We ran r2SCAN meta-GGA on the recoil ejection of O from the surface of fluorinated monoclinic HfO2(001), with 7.6 bridging F per nm² (kick along the outward normal to the O atom, which has 2 O-Hf bonds to the surface and lies 0.21 Å below the highest atom, 1.06 nm² cell at 0 K) and found that its mean length of its O-Hf bonds to the surface (before the kick) is 1.94 Å, its pre-kick Bader charge of the kicked O is -1.17 e and its pre-recoil average Bader net charge of the hafnium atoms bonded to it is 2.65 e.